- Sn2SSe3, sheet: PW91 calculated VBM–CBM gap 0.79 eV